Calculated properties

[LC-ωPBE-D3(BJ)/SMD//B3LYP-D4 with no outer waters] the aqueous equilibrium [Co(H2O)6]²⁺ + C7H6N2 ⇌ [Co(C7H6N2)(H2O)5]²⁺ + H2O, ligand, in any protonation state: benzimidazole (remark: the same calculation in ωB97M-V/SMD missed its lab check; the method's mean absolute error on like measurements is 8.8 log units): base-10 logarithm of the binding constant K at 25 °C = 3.1
[RPBE] carbon substituted for silicon at the Σ11 (113)[1-10] symmetrical tilt grain boundary in fluorite-structured NiSi2, area per solute atom of 0.72 nm² (remark: not checked against measurements): Rice-Wang change in work of separation per solute atom, solute left in its as-cleaved position (negative if embrittling) = 0.62 eV
[PBE0-D3(BJ) on r2SCAN+rVV10 geometries] amorphous silicon oxycarbide with 9% C and no H (modelled as Si42C10O64), reaction Si-O + HCl → Si-Cl + H-O of one molecule with one Si-O bond, lowest found in a search over such bonds (remark: the same calculation in r2SCAN+rVV10 missed its lab check on reaction energies; the glass is a bond-switching model): ΔE_r with respect to the isolated gas molecule and the empty glass host (exothermic if < 0) = -1.18 eV
[r2SCAN with semicore states] InGaZnO4 (amorphous, quench rate = 3 K/ps), O atom (bonded to 1 In and 3 Zn at 1.91 to 2.16 Å), undefected host, quenched structure no. 4 (remark: such values missed their lab check; a learned potential made the glass): oxygen-17 quadrupolar coupling C_Q = 1.77 MHz
[DFT (PBEsol)] Mo2N (space group I41/amd), randomly placed Mo vacancies, 12.0 per 100 lattice sites, or 18% of the Mo sites (remark: the perfect host distorts too; even the perfect host changes shape in PBEsol, so it may not keep this structure): d_min(N–N) = 2.56 Å, minimum N–Mo nearest-neighbor distance = 1.84 Å, d_min(Mo–Mo) = 2.53 Å
[r2SCAN+rVV10//rev-vdW-DF2] Ru(10-15) with an adlayer of C atoms, A = 1.35 nm² (remark: the surface itself rearranges; lies above a mixture of thinner and denser layers in rev-vdW-DF2): E_f per adsorbate at 11.8 nm⁻² (average, referenced to CH4(g) and H2(g)) = 1.65 eV
[r2SCAN + SOC] YNi4B (space group P6/mmm) (remark: not checked against measurements): total Fermi surface area, summed over both spins = 19.2 Å⁻², v_F (Fermi-surface average) = 4.29 ×10⁵ m/s, density of states at the Fermi level = 0.367 states/(eV atom)
[r2SCAN-D4/SMD//B3LYP-D4] Si etch reaction in which HF2⁻(aq) accompanied by NH4⁺(aq) cleaves the Si-Si bond of the model cluster SiH2(SiH3)-SiH3, 3 additional explicit water molecules, 1 M preassociated etchant, associative pathway (remark: this method missed its lab check): Gibbs free energy barrier at 25 °C (largest rise from the reactants or any preceding minimum) = 106.5 kJ/mol, log₁₀(k_TST/s⁻¹) per bond (25 °C, [preassociated etchant] = 1 M) = -5.9
[r2SCAN ΔSCF on r2SCAN+rVV10 geometries] hydroxylated monoclinic HfO2(-111), with 2.3 terminal OH and 2.3 bridging OH per nm², surface Hf atom (bonded to 6 O, and to N of the adsorbate; 1.5 Å below the adsorbate-free surface's top heavy atom; one of 2 alike) beside intact adsorbed SiH2(NHtBu)2, coverage 0.76 per nm² (remark: its lab check passed, but had no case like this; less sure for a transition metal in a compound): ΔE_B(Hf 4f7/2) relative to the substrate line = -0.05 eV, Hf 4f7/2 core-level shift excluding final-state screening, relative to the same line of the substrate = -0.09 eV, final-state relaxation term in BE(Hf 4f7/2) − BE(substrate Hf 4f7/2) = 0.04 eV
[r2SCAN+rVV10//rev-vdW-DF2] IrO2 on the (211) surface of iridium (remark: the same calculation in rev-vdW-DF2 missed its lab check): adsorption energy ΔE_ads (exothermic negative) = -6.03 eV, formation energy w.r.t. Ir(s) + H2O(g) + H2(g) = 0.83 eV
[HSE06 hybrid DFT] diamond cubic Si (space group Fd-3m), complex formed by H at an interstitial site and Pd at a substitutional site (H_i–Pd_Si), charge 0, spin 1/2, about C1 symmetry, nucleus: Si with 4 Si at 2.35 to 2.36 Å, 3.85 Å from the atom with the most spin (remark: the isotropic part lacks core polarization): ²⁹Si isotropic hyperfine coupling constant = -19.9 MHz, anisotropic part b of the silicon-29 hyperfine interaction (where A∥ = a + 2b) = -3.64 MHz
[RPBE at r2SCAN's lattice] 4H-SiC (space group P63mc), interstitial Si, 4H polytype, charge 0, Cs symmetry (remark: further local modes may be missing): d_min(Si–C) at the defect = 1.778 Å
[transition-state theory on rev-vdW-DF2//r2SCAN+rVV10] OH-terminated amorphous Al2O3 (7.2 OH nm⁻²), reaction CHO2* + H* → HCOOH at a full inhibitor layer of HCOOH (bound by HCOOH + OH* → CHO2* + H2O; 4.5 per nm²), supercell area of 1.11 nm² (remark: r2SCAN+rVV10 missed its lab check on layers' densities and losses; one patch of a glass that a learned potential made; other bonds change too; the loss may only thin the layer; the slab has a lower form): base-10 logarithm of the per-site net rate in s⁻¹ at 150 °C, assuming no competing reactions = 1.9, base-10 logarithm of the per-site net rate in s⁻¹ at 250 °C, assuming no competing reactions = 4.2, base-10 logarithm of the per-site net rate in s⁻¹ at 350 °C, assuming no competing reactions = 5.7, base-10 logarithm of the per-site net rate in s⁻¹ at 450 °C, assuming no competing reactions = 6.7
[r2SCAN-D4//ωB97X-D3(BJ)] gas-phase dissociative ionization e⁻ + GeMe3(CH2tBu) → GeMe2(CH2tBu) + CH3⁺ + 2 e⁻ (remark: not checked against measurements): thermodynamic threshold (T = 0 K) = 13.25 eV
[B2GP-PLYP-D3(BJ)//ωB97X-D3(BJ)] gas-phase Bi(NH2)⁺ production via e⁻ + Bi(NH2)2 → Bi(NH2)⁺ + NH2 + 2e⁻ (remark: not checked against measurements): thermodynamic threshold (T = 0 K) = 9.21 eV
[r2SCAN+rVV10] CF3COOH on a free-standing MoS2 monolayer, non-dissociative adsorption, θ = 0.72 nm⁻² (remark: not checked against measurements): adsorbate binding energy E_b (more negative = stronger binding) = -0.36 eV
[optB88-vdW//r2SCAN+rVV10] clean molybdenum (110) surface, reaction Mo(CO)6 → Mo(CO)5* + CO* at a full inhibitor layer of butanethiol (bound by BuSH → C4H9S* + ½ H2; 5.9 per nm²), less one molecule per cell,, supercell area of 1.54 nm² (remark: not checked against measurements; a higher saddle may lie on the way; from a constrained structure, not a true saddle; the inhibitors move aside, over an unknown barrier): E_TS relative to the separated reactants = -1.18 eV, transition-state destabilization by the inhibitor (positive if raised), inhibited minus uninhibited surface at their respective best sites = 3.13 eV
[r2SCAN+rVV10] clean GaSb(110), reaction P (adatom) + Sb (top layer) → P (top layer) + Sb (adatom) (an adatom's exchange into the top layer), 1.58 nm² cell: ZPE correction to E_a = -0.01 eV, zero-point energy correction to the reaction energy = 0.00 eV
[ωB97M-V/SMD//B3LYP-D4] Si–Si oxidation by HO2⁻(aq) in silicon modeled as the SiH(SiH3)(OH)-SiH3 cluster, stepwise oxidative pathway, 1 M etchant, 3 added explicit waters (remark: this method missed its lab check): gas-phase electronic contribution to the activation free energy at 25 °C = 1.4 kJ/mol, implicit solvation contribution to the free energy barrier at 25 °C = 20.2 kJ/mol, zero-point component ΔE_ZPE of the Gibbs activation energy at 25 °C = -0.8 kJ/mol, thermal enthalpy contribution to ΔG‡ at 25 °C = -3.8 kJ/mol, entropic barrier −TΔS‡ at 25 °C = 11.8 kJ/mol
[LAK on r2SCAN geometries] amorphous In-Ga-Zn oxide (In:Ga:Zn = 1:2:1), Ga atom (bonded to 5 O at 1.87 to 1.98 Å), defect-free, quenched sample 4 (remark: such values missed their lab check; a learned potential made the glass): NQCC C_Q for Ga-71 = 14.8 MHz
[DFT-LDA] Ti-substituted Pbca ZrO2 (antipolar orthorhombic), Ti/(all cations) = 6.25%, -3% biaxial strain relative to the polar phase's (001) plane, lowest-energy orientation for this phase, one Zr30Ti2O64 SQS cell (remark: not checked against measurements): energy relative to the polar o-phase (Pca2_1) film = -85.0 meV per formula unit
[r2SCAN+rVV10] OH-terminated amorphous SiO2 (4.1 OH nm⁻²), reaction O-H* + HfCp2Cl2 → O-Hf(C5H5)Cl2* + CpH (HfCp2Cl2 = dichlorobis(cyclopentadienyl)hafnium), supercell area of 1.45 nm² (remark: one patch of a glass that a learned potential made; the slab has a lower form): Bader charge of the reacting Hf atom at the transition state = 2.42 e
[RPBE on r2SCAN+rVV10 geometries] single Sc atom on freestanding graphene with a H-terminated four-atom hole (one C and its three neighbours), one H on each of 6 rim atoms (remark: the same calculation in r2SCAN+rVV10 missed its lab check): binding energy at the most stable site, relative to the free atom (positive = bound) = 2.49 eV, ΔE_TS for atom permeation, referenced to the gas-phase atom = -2.20 eV, energy relative to an adatom on the pristine sheet at its deepest site = -1.63 eV, energy difference between the penetration transition state and an adatom on the pristine sheet, positive if the transition state is higher = -1.35 eV
[r2SCAN ΔSCF on HSE06 geometries] amorphous SiO2 film on amorphous InGaZnO4, mean line of the regular O atoms inside the amorphous SiO2 in a stack (remark: one small model of the interface; includes this model's interface dipole): XPS binding energy of O 1s from the valence-band edge of amorphous InGaZnO4, with single-line calibration to experiment = 530.29 eV